We ran revPBE on ordered SrHf0.5Zr0.5O3 (P4/mmm) and found that its calculated lowest direct bandgap is 3.532 eV.
We ran BLYP on LiPSe4Zn (I-4) and found that its calculated lowest direct bandgap is 2.046 eV.
As measured, NbO4Y (C2/c) has an optical gap of 4.4 eV (luminescence excitation spectrum). When NbO4Y (P2/c) is calculated with DFT (PBE), the calculated lowest direct bandgap is 3.708 eV.
When ordered Ga0.875In0.125P (P3m1) is calculated with RPBE, the calculated lowest direct bandgap is 0.917 eV.